First-principles data

crystal & system & theory & remark & vibrational frequency in the harmonic approximation [cm^-1] \\
\hline
NH2-terminated α-cristobalite SiO2(101) (4.9 NH2/nm²) & band of the torsion of CH3 bonded to N (mixed with the Hf-N stretch of N bonded to two C and Hf; one mode per cell) at the reacting site after the step N-H* + Hf(NEtMe)4 → N-Hf(NEtMe)3* + HNEtMe, 1.6 nm² cell & DFT (PBEsol) & such values missed their lab check in r2SCAN+rVV10; one of several forms of this termination; the product may have lower forms & 284 \\